First-principles data

PBEsol gives MoPt5Cu4 (P4/mmm) (-2% biaxial strain in the (001) plane) an average DOS within approximately ±0.2 eV of the Fermi level of 0.766 states/eV per atom, a total energy per atom referenced to zero strain of 9.525 meV per atom and a half-trace of the in-plane stress tensor (compression negative) of -5.719 GPa. HISS+SOC predicts that LaYSbBi (No. 160) (+1% uniaxial strain parallel to [11-20]) has an average DOS within approximately ±0.2 eV of the Fermi level of 0.105 states/eV per atom. PBEsol+U gives SmPt2Zn2 (No. 123) an average DOS within approximately ±0.2 eV of the Fermi level of 1.117 states/eV per atom and a DOS spin polarization near EF of 61.84 %. PBEsol predicts that PbGe4 (No. 166) has an average DOS within approximately ±0.2 eV of the Fermi level of 0.330 states/eV per atom. PBEsol+SOC predicts that LaGe3 (No. 194) (in the EuGe3 lattice) (remark: doubtful) has an average DOS within approximately ±0.2 eV of the Fermi level of 0.365 states/eV per atom. LDA gives SrNi3B (No. 74) an average DOS within approximately ±0.2 eV of the Fermi level of 0.434 states/eV per atom. r2SCAN+SOC gives AgAl5 (No. 164) an average DOS within approximately ±0.2 eV of the Fermi level of 0.370 states/eV per atom. vdW-DF-C09 predicts that SbGaSeTe2 (R3m) (at 1 GPa) has an average DOS within approximately ±0.2 eV of the Fermi level of 0.185 states/eV per atom. r2SCAN+D3(BJ) predicts that VHf2SSe5 (Cm) has an average DOS within approximately ±0.2 eV of the Fermi level of 0.394 states/eV per atom, a DOS spin polarization near EF of 68.32 % and a largest local spin magnetic moment μ_spin of 1.442 μB. r²SCAN gives CsMg2Cu2As3 (No. 47) (at 1 GPa) an average DOS within approximately ±0.2 eV of the Fermi level of 0.458 states/eV per atom. OFR2 predicts that HfTaS2Se2 (C2/m) (-1.5% biaxial strain in the (100) plane) has an average DOS within approximately ±0.2 eV of the Fermi level of 0.341 states/eV per atom. PBEsol predicts that BaAlGe (No. 187) has an average DOS within approximately ±0.2 eV of the Fermi level of 0.565 states/eV per atom and a Fermi velocity averaged over the Fermi surface of 4.356 10⁵ m/s. vdW-DF3-opt1 predicts that Al2B2NAs3 (No. 38) (in the Ga2B2NAs3 lattice) has an average DOS within approximately ±0.2 eV of the Fermi level of 0.138 states/eV per atom. PBEsol gives Ag4Ru5 (No. 139) an average DOS within approximately ±0.2 eV of the Fermi level of 0.869 states/eV per atom. r²SCAN gives BaAu2Al2 (C2/m) (at 0.5 GPa) an average DOS within approximately ±0.2 eV of the Fermi level of 0.579 states/eV per atom and an enthalpy difference with respect to the P4/nmm structure of 64.48 meV per atom. PBEsol predicts that CdGa3 (No. 65) (-2% uniaxial strain parallel to [010]) (remark: doubtful: it relaxed to a cell whose proportions differ from the given one's by over 8%) has an average DOS within approximately ±0.2 eV of the Fermi level of 0.352 states/eV per atom, a Fermi velocity averaged over the Fermi surface of 11.92 10⁵ m/s, a total energy per atom referenced to zero strain of 0.390 meV per atom and a σ_uniaxial (tensile > 0) of -0.295 GPa. MVS gives Ta2MoSe4Te2 (P3m1) (+1.5% biaxial strain in the (0001) plane) an average DOS within approximately ±0.2 eV of the Fermi level of 0.631 states/eV per atom. r2SCAN+SOC gives UReB3 (No. 194) ((0001) in-plane biaxial strain of +2.4%) an average DOS within approximately ±0.2 eV of the Fermi level of 0.908 states/eV per atom, a total energy per atom referenced to zero strain of 25.48 meV per atom and a half-trace of the in-plane stress tensor (compression negative) of 14.07 GPa. vdW-DF-cx predicts that RuOCl2 (No. 71) (at 4 GPa) has an average DOS within approximately ±0.2 eV of the Fermi level of 0.244 states/eV per atom and a Fermi velocity averaged over the Fermi surface of 7.182 10⁵ m/s. WC gives Au3In (No. 139) an average DOS within approximately ±0.2 eV of the Fermi level of 0.317 states/eV per atom and a Fermi velocity averaged over the Fermi surface of 10.60 10⁵ m/s. r²SCAN gives TaAl3 (No. 225) an average DOS within approximately ±0.2 eV of the Fermi level of 0.906 states/eV per atom and a Fermi velocity averaged over the Fermi surface of 3.946 10⁵ m/s. HSE06 predicts that V3Cr3Sb2 (No. 155) (at 5 GPa) (remark: doubtful: the average over energy may be far from the value at the Fermi level itself, and can even change the other way) has an average DOS within approximately ±0.2 eV of the Fermi level of 0.475 states/eV per atom. BEEF-vdW predicts that KRhF6 (No. 148) has an average DOS within approximately ±0.2 eV of the Fermi level of 0.870 states/eV per atom, a DOS spin polarization near EF of -100 % and a largest local spin magnetic moment μ_spin of 1.172 μB. HSE06+D3(BJ) predicts that SbB2NAs2 (No. 44) (at 3 GPa) has an average DOS within approximately ±0.2 eV of the Fermi level of 0.169 states/eV per atom. HSE06 gives RePt3O6 (Cmmm) (on the lattice of MnPt3O6) an average DOS within approximately ±0.2 eV of the Fermi level of 0.334 states/eV per atom. N12-SX predicts that Mg3TiRh4 (No. 123) has an average DOS within approximately ±0.2 eV of the Fermi level of 0.271 states/eV per atom. HSE06 gives Ge3Si4C3 (No. 8) (at 4 GPa) (remark: doubtful: the k-mesh, or the interpolation on it, may be too coarse) an average DOS within approximately ±0.2 eV of the Fermi level of 0.074 states/eV per atom. HSE06 predicts that Rh4Zn3Sn (I4/mmm) has an average DOS within approximately ±0.2 eV of the Fermi level of 0.253 states/eV per atom. vdW-DF3-opt2 predicts that beta-CoGa (at 10 GPa) has an average DOS within approximately ±0.2 eV of the Fermi level of 0.674 states/eV per atom and a Fermi velocity averaged over the Fermi surface of 2.712 10⁵ m/s. LDA gives Pd2Ag (No. 139) an average DOS within approximately ±0.2 eV of the Fermi level of 1.155 states/eV per atom and a Fermi velocity averaged over the Fermi surface of 3.080 10⁵ m/s. r²SCAN gives Ti3FeAl4 (P4/mmm) an average DOS within approximately ±0.2 eV of the Fermi level of 0.797 states/eV per atom. PBEsol+SOC predicts that MnTe (No. 216) ((111) in-plane biaxial strain of +0.75%) has an average DOS within approximately ±0.2 eV of the Fermi level of 0.608 states/eV per atom, a largest local spin magnetic moment μ_spin of 4.264 μB and a magnitude of the largest atomic orbital magnetic moment of 0.030 μB. As measured, unstrained MnTe (NiAs type, P63/mmc) has an ordered moment of 5 μB (for Mn).